compound  theory  remark  result
β-Ga$_{1.75}$In$_{0.25}$O$_{3}$/β-Ga$_{0.75}$Al$_{1.25}$O$_{3}$ heterojunction, strained to β-Ga$_{2}$O$_{3}$ (010)  a dielectric-dependent hybrid + spin-orbit coupling  this method failed a lab check: barrier for holes  barrier height for holes going from β-Ga1.75In0.25O3 to β-Ga0.75Al1.25O3 0.032 eV
BaZrO3/Sr0.5Pb0.5Hf0.75Sn0.25O3 on LaInO3(001)  a dielectric-dependent hybrid + spin-orbit coupling  -  barrier height for holes going from BaZrO$_{3}$ to Sr$_{0.5}$Pb$_{0.5}$Hf$_{0.75}$Sn$_{0.25}$O$_{3}$ -0.924 eV; calculated band gap E$_{g}$ of BaZrO$_{3}$ 5.265 eV; calculated band gap E$_{g}$ of Sr$_{0.5}$Pb$_{0.5}$Hf$_{0.75}$Sn$_{0.25}$O$_{3}$ 4.449 eV
YInO$_{3}$/Bi$_{0.5}$Y$_{0.5}$ScO$_{3}$ heterojunction, strained to PbSnO$_{3}$ (001)  a dielectric-dependent hybrid + spin-orbit coupling  -  barrier height for holes going from YInO3 to Bi0.5Y0.5ScO3 -0.571 eV; calculated band gap E$_{g}$ of YInO$_{3}$ 4.701 eV; calculated band gap E$_{g}$ of Bi0.5Y0.5ScO3 4.106 eV
KTaO$_{3}$/BiSc$_{0.75}$Al$_{0.25}$O$_{3}$ heterojunction, strained to KTaO$_{3}$ (001)  a dielectric-dependent hybrid + spin-orbit coupling  -  barrier height for holes going from KTaO3 to BiSc0.75Al0.25O3 -1.000 eV; calculated band gap E$_{g}$ of KTaO$_{3}$ 3.775 eV; calculated band gap E$_{g}$ of BiSc0.75Al0.25O3 3.260 eV
SrZrO3/LaLu0.5Al0.5O3 heterojunction, strained to LaLu0.5Al0.5O3 (001)  a dielectric-dependent hybrid + spin-orbit coupling  -  barrier height for holes going from SrZrO3 to LaLu0.5Al0.5O3 -0.621 eV; calculated band gap E$_{g}$ of SrZrO$_{3}$ 5.894 eV; calculated band gap E$_{g}$ of LaLu0.5Al0.5O3 6.499 eV
β-Al0.25Ga1.75O3/β-AlGaO3 on β-AlGaO3(010)  a dielectric-dependent hybrid + spin-orbit coupling  this method failed a lab check: barrier for holes  barrier height for holes going from β-Al$_{0.25}$Ga$_{1.75}$O$_{3}$ to β-AlGaO$_{3}$ 0.045 eV
Pb$_{0.5}$Sr$_{0.5}$HfO$_{3}$/SrTi$_{0.75}$Hf$_{0.25}$O$_{3}$ heterojunction, strained to LaAl$_{0.25}$Sc$_{0.75}$O$_{3}$ (001)  a dielectric-dependent hybrid + spin-orbit coupling  -  barrier height for holes going from Pb0.5Sr0.5HfO3 to SrTi0.75Hf0.25O3 0.691 eV; calculated band gap E$_{g}$ of Pb0.5Sr0.5HfO3 3.873 eV; calculated band gap E$_{g}$ of SrTi0.75Hf0.25O3 3.687 eV
In$_{0.0625}$Al$_{0.25}$Ga$_{0.6875}$N/GaN heterojunction, strained to GaN (10$\bar{1}$0)  HSE06 + spin-orbit coupling  this method failed a lab check: barrier for holes  barrier height for holes going from In$_{0.0625}$Al$_{0.25}$Ga$_{0.6875}$N to GaN -0.143 eV
Al0.8125Ga0.1875N/In0.0625Al0.9375N on AlN(0001)  HSE06 + spin-orbit coupling  this method failed a lab check: barrier for holes  barrier height for holes going from Al$_{0.8125}$Ga$_{0.1875}$N to In$_{0.0625}$Al$_{0.9375}$N -0.112 eV
Ga$_{0.5625}$In$_{0.4375}$As/MgSe$_{0.375}$S$_{0.625}$ heterojunction, strained to InP (110)  HSE06 + spin-orbit coupling  -  barrier height for holes going from Ga0.5625In0.4375As to MgSe0.375S0.625 1.954 eV; calculated band gap E$_{g}$ of Ga0.5625In0.4375As 0.601 eV; calculated band gap E$_{g}$ of MgSe0.375S0.625 3.582 eV
Ge$_{0.9375}$Si$_{0.0625}$/AlSb$_{0.125}$As$_{0.875}$ heterojunction, strained to Ge (110)  HSE06 + spin-orbit coupling  -  barrier height for holes going from Ge0.9375Si0.0625 to AlSb0.125As0.875 0.906 eV; calculated band gap E$_{g}$ of Ge0.9375Si0.0625 0.740 eV; calculated band gap E$_{g}$ of AlSb0.125As0.875 1.596 eV
β-Ga0.5Al1.5O3/β-Ga1.25Al0.75O3 heterojunction, strained to β-Ga0.5Al1.5O3 ($\bar{2}$01)  a dielectric-dependent hybrid + spin-orbit coupling  this method failed a lab check: barrier for holes  barrier height for holes going from β-Ga0.5Al1.5O3 to β-Ga1.25Al0.75O3 -0.248 eV
Na$_{0.5}$K$_{0.5}$NbO$_{3}$/LaGaO$_{3}$ heterojunction, strained to GdScO$_{3}$ (001)  a dielectric-dependent hybrid + spin-orbit coupling  -  barrier height for holes going from Na0.5K0.5NbO3 to LaGaO3 0.106 eV; calculated band gap E$_{g}$ of Na0.5K0.5NbO3 3.017 eV; calculated band gap E$_{g}$ of LaGaO$_{3}$ 5.561 eV
InP/In0.5625Al0.4375P0.9375Sb0.0625 on InP(001)  HSE06 + spin-orbit coupling  -  barrier height for holes going from InP to In$_{0.5625}$Al$_{0.4375}$P$_{0.9375}$Sb$_{0.0625}$ -0.031 eV; calculated band gap E$_{g}$ of InP 1.384 eV
NaNbO$_{3}$/KNbO$_{3}$ heterojunction, strained to NaNbO$_{3}$ (001)  a dielectric-dependent hybrid + spin-orbit coupling  -  barrier height for holes going from NaNbO$_{3}$ to KNbO$_{3}$ -0.082 eV; calculated band gap E$_{g}$ of NaNbO$_{3}$ 3.531 eV; calculated band gap E$_{g}$ of KNbO$_{3}$ 2.996 eV
GaSb$_{0.75}$As$_{0.25}$/ZnTe heterojunction, strained to ZnTe (110)  HSE06 + spin-orbit coupling  -  barrier height for holes going from GaSb0.75As0.25 to ZnTe 0.701 eV; calculated band gap E$_{g}$ of GaSb0.75As0.25 0.311 eV; calculated band gap E$_{g}$ of ZnTe 1.989 eV
GaSb$_{0.75}$P$_{0.25}$/CdSe$_{0.125}$S$_{0.875}$ heterojunction, strained to ZnS$_{0.375}$Te$_{0.625}$ (110)  HSE06 + spin-orbit coupling  -  barrier height for holes going from GaSb0.75P0.25 to CdSe0.125S0.875 1.865 eV; calculated band gap E$_{g}$ of GaSb0.75P0.25 0.813 eV; calculated band gap E$_{g}$ of CdSe0.125S0.875 1.960 eV
In$_{0.1875}$Al$_{0.75}$Ga$_{0.0625}$N/Ga$_{0.4375}$Al$_{0.5625}$N heterojunction, strained to GaN (10$\bar{1}$0)  HSE06 + spin-orbit coupling  this method failed a lab check: barrier for holes  barrier height for holes going from In0.1875Al0.75Ga0.0625N to Ga0.4375Al0.5625N -0.062 eV
Ga0.375Al0.625N/Al0.9375In0.0625N heterojunction, strained to Al0.9375In0.0625N (0001)  HSE06 + spin-orbit coupling  this method failed a lab check: barrier for holes  barrier height for holes going from Ga0.375Al0.625N to Al0.9375In0.0625N 0.128 eV
KTaO3/K0.5Ag0.5Ta0.75Nb0.25O3 on KTaO3(001)  a dielectric-dependent hybrid + spin-orbit coupling  -  barrier height for holes going from KTaO$_{3}$ to K$_{0.5}$Ag$_{0.5}$Ta$_{0.75}$Nb$_{0.25}$O$_{3}$ -0.324 eV; calculated band gap E$_{g}$ of KTaO$_{3}$ 3.775 eV; calculated band gap E$_{g}$ of K$_{0.5}$Ag$_{0.5}$Ta$_{0.75}$Nb$_{0.25}$O$_{3}$ 3.218 eV
Al$_{0.1875}$In$_{0.8125}$As/ZnTe$_{0.75}$S$_{0.25}$ heterojunction, strained to InP (110)  HSE06 + spin-orbit coupling  -  barrier height for holes going from Al0.1875In0.8125As to ZnTe0.75S0.25 0.262 eV; calculated band gap E$_{g}$ of Al0.1875In0.8125As 0.773 eV; calculated band gap E$_{g}$ of ZnTe0.75S0.25 1.804 eV
NaNbO$_{3}$/Sr$_{0.5}$Pb$_{0.5}$Hf$_{0.5}$Ti$_{0.5}$O$_{3}$ heterojunction, strained to SrTiO$_{3}$ (001)  a dielectric-dependent hybrid + spin-orbit coupling  -  barrier height for holes going from NaNbO$_{3}$ to Sr$_{0.5}$Pb$_{0.5}$Hf$_{0.5}$Ti$_{0.5}$O$_{3}$ -1.138 eV; calculated band gap E$_{g}$ of NaNbO$_{3}$ 3.481 eV; calculated band gap E$_{g}$ of Sr$_{0.5}$Pb$_{0.5}$Hf$_{0.5}$Ti$_{0.5}$O$_{3}$ 3.354 eV
Al$_{0.5625}$Ga$_{0.4375}$As$_{0.8125}$Sb$_{0.1875}$/Ge heterojunction, strained to Ge (110)  HSE06 + spin-orbit coupling  -  barrier height for holes going from Al$_{0.5625}$Ga$_{0.4375}$As$_{0.8125}$Sb$_{0.1875}$ to Ge -0.624 eV; calculated band gap E$_{g}$ of Al$_{0.5625}$Ga$_{0.4375}$As$_{0.8125}$Sb$_{0.1875}$ 1.473 eV; calculated band gap E$_{g}$ of Ge 0.716 eV
In0.0625Al0.5Ga0.4375N/GaN on GaN(10−10)  HSE06 + spin-orbit coupling  this method failed a lab check: barrier for holes  barrier height for holes going from In$_{0.0625}$Al$_{0.5}$Ga$_{0.4375}$N to GaN -0.150 eV